[RPBE] CaNi2Si (No. 194) (remark: not checked against measurements): Fermi surface area summed over both spins = 30.1 Å⁻², mean Fermi velocity = 5.90 ×10⁵ m/s, density of states at the Fermi level = 0.604 states/(eV atom)
[r2SCAN] D022 VNi3 (I4/mmm) (remark: not checked against measurements): Fermi surface area summed over both spins = 25.4 Å⁻², mean Fermi velocity = 3.75 ×10⁵ m/s, density of states at the Fermi level = 0.536 states/(eV atom)
[r2SCAN+SOC] LiPdIn2 (No. 225) (remark: not checked against measurements): Fermi surface area summed over both spins = 24.9 Å⁻², mean Fermi velocity = 12.1 ×10⁵ m/s, density of states at the Fermi level = 0.249 states/(eV atom)
[LAK] YCo2Si2 (I4/mmm) (remark: not checked against measurements): Fermi surface area summed over both spins = 19.1 Å⁻², mean Fermi velocity = 5.73 ×10⁵ m/s, density of states at the Fermi level = 0.315 states/(eV atom)
[r2SCAN+SOC] ScRu2 (P63/mmc) (remark: not checked against measurements): Fermi surface area summed over both spins = 29.2 Å⁻², mean Fermi velocity = 3.25 ×10⁵ m/s, density of states at the Fermi level = 1.05 states/(eV atom)
[r2SCAN (VASP)] CrB-type VB (Cmcm) (remark: not checked against measurements): Fermi surface area summed over both spins = 23.0 Å⁻², mean Fermi velocity = 4.58 ×10⁵ m/s, density of states at the Fermi level = 0.297 states/(eV atom)
[TASK] α-Ti3SiC2 (remark: not checked against measurements): Fermi surface area summed over both spins = 20.6 Å⁻², mean Fermi velocity = 5.94 ×10⁵ m/s, density of states at the Fermi level = 0.350 states/(eV atom)
[TASK] D022 Al3Hf (No. 139), D0_22 structure (remark: not checked against measurements): Fermi surface area summed over both spins = 20.0 Å⁻², mean Fermi velocity = 8.41 ×10⁵ m/s, density of states at the Fermi level = 0.269 states/(eV atom)
[RPBE] AuAl (No. 11) (remark: not checked against measurements): Fermi surface area summed over both spins = 22.7 Å⁻², mean Fermi velocity = 11.1 ×10⁵ m/s, density of states at the Fermi level = 0.244 states/(eV atom)
[TASK] L12 TiIr3 (remark: not checked against measurements): Fermi surface area summed over both spins = 38.2 Å⁻², mean Fermi velocity = 6.25 ×10⁵ m/s, density of states at the Fermi level = 0.672 states/(eV atom)
[r2SCAN] ZrCo3B2 (No. 191) (remark: not checked against measurements; the lattice has imaginary phonons at 295 K in one or more functionals): Fermi surface area summed over both spins = 29.2 Å⁻², mean Fermi velocity = 4.59 ×10⁵ m/s, density of states at the Fermi level = 0.530 states/(eV atom)
[HSE06] CaZn5 (No. 191) (remark: not checked against measurements): Fermi surface area summed over both spins = 25.6 Å⁻², mean Fermi velocity = 10.8 ×10⁵ m/s, density of states at the Fermi level = 0.279 states/(eV atom)
[RPBE] D022 Al3Ti (I4/mmm), D022 structure (remark: not checked against measurements): Fermi surface area summed over both spins = 20.8 Å⁻², mean Fermi velocity = 5.20 ×10⁵ m/s, density of states at the Fermi level = 0.437 states/(eV atom)
[r2SCAN] D022-TiGa3 (No. 139) (remark: not checked against measurements): Fermi surface area summed over both spins = 21.3 Å⁻², mean Fermi velocity = 6.80 ×10⁵ m/s, density of states at the Fermi level = 0.324 states/(eV atom)
[PBEsol] Y2Rh3Ge (No. 166) (remark: not checked against measurements): Fermi surface area summed over both spins = 23.6 Å⁻², mean Fermi velocity = 5.03 ×10⁵ m/s, density of states at the Fermi level = 0.575 states/(eV atom)
[r2SCAN] NiSi2 (Fm-3m) (remark: not checked against measurements): Fermi surface area summed over both spins = 22.2 Å⁻², mean Fermi velocity = 8.11 ×10⁵ m/s, density of states at the Fermi level = 0.272 states/(eV atom)